First-principles data

Compound	Symmetry	Case	Method	Theoretical VBM–CBM gap [eV]
CaCoGe2Ni	No. 119	(001) biaxial strain, ε = -3%	PBEsol+DMFT	0.00
NiPdPt2Se8	No. 2	-	HSE06 hybrid DFT	0.00
Ag3Mn3Se8V	No. 166	-	r2SCAN meta-GGA	0.00
Cu2Al2SeTe3	C2	-	SG4	0.95